Compound & System & Functional & Remark & ΔE of the initial state vs. lone neutral DB, free H$_2$ and one hole at E$_{VBM}$(GaN) [eV] \\
\hline
near-interface N dangling bond back-bonded to two Si and one Ga for Si$_3$N$_4$ on polar GaN faces & 1.1 Å into the amorphous Si3N4 from interface 1, the Ga face, (0001), of GaN against Si3N4, total charge +1, reaction: N-H + H on an anion → bare N + H2 & DFT-HSE06 & one path at one site in one model; not checked against measurements & -3.51 \\